Simulation summary

crystal	functional	remark	log10 of the rate constant for desorption in s⁻¹ at 200 °C	log10 of the rate constant for desorption in s⁻¹ at 300 °C	log10 of the rate constant for desorption in s⁻¹ at 400 °C
SiCl3CH3 on δ-Ni2Si(100), Ni-terminated, in the b < a < c axis setting	detailed balance with unit sticking on optB88-vdW//rev-vdW-DF2	the same calculation in rev-vdW-DF2 missed its lab check on binding energies	5.7	7.6	8.8